When orthorhombic HfZr2Rh5 (Pbam) is calculated with r2SCAN, the average Bader volume per Hf atom is 12.4 Å^3, the average Bader volume per Zr atom is 12.5 Å^3 and the average Bader volume per Rh atom is 18.6 Å^3.
When tetragonal SrRh2Ga2B (P4/mmm) is calculated with r2SCAN, the enthalpy of formation is -0.62 eV atom⁻¹.
When tetragonal Ni5ZnGa4 (P4/mmm) is calculated with r2SCAN, the nearest-neighbour bond length d(Ni–Ga) is 2.46 Å and the nearest-neighbour bond length d(Ni–Zn) is 2.50 Å.
When tetragonal La4YBi5 (I4/m) is calculated with r2SCAN+rVV10, the nearest-neighbour bond length d(Y–Bi) is 3.21 Å and the nearest-neighbour bond length d(La–Bi) is 3.27 Å.
When rhombohedral Zr3Ir4 (R-3) is calculated with r2SCAN, the bulk resistivity times mean free path along the axis where the product is largest is 19.3 ×10⁻¹⁶ Ω m².
When orthorhombic Sc2ZrFe4Si4 (Immm) is calculated with r2SCAN, the abs(C_Q) for Zr is 11.3 MHz, the highest NQR transition frequency for Zr is 3.25 MHz, the V_zz(Fe) is -5.15 ×10²¹ V/m² and the EFG asymmetry parameter η at the Fe site is 0.38.
When ZrVAt6 (P-31m) is calculated with r2SCAN+rVV10, the absolute value of the spin moment μ_S at the V site (SOC included) is 2.57 μB.
When La3Mg7Rh4 (C2/m) is calculated with r2SCAN, the cell volume per atom is 21.7 A^3/atom.